Simulation summary

Compound & Case & Theory & Remark & Result \\
\hline
Ni-site Au in amorphous Ni$_{50}$Ta$_{50}$ & site-averaged & r²SCAN & a learned potential made the glass & net Bader charge of Au -1.31 e; volume of the Bader basin of Au 19.4 Å3; magnetic moment of Au 0 Bohr magnetons; first-neighbour distance of the Au atom 2.48 Å \\
interstitially incorporated Au in amorphous TaB$_2$ & seeded in the largest open-volume sites and relaxed, site-averaged & r²SCAN & a learned potential made the glass & Bader charge of Au at the saddle point of the lowest-barrier hop -0.78 e; V$_{Bader}$(Au) at the lowest-barrier saddle point 18.3 Å3; magnetic moment on Au at the transition state for the lowest-energy-barrier hop 0 Bohr magnetons; nearest-neighbour distance of Au at the saddle point of the lowest-barrier hop 2.14 Å \\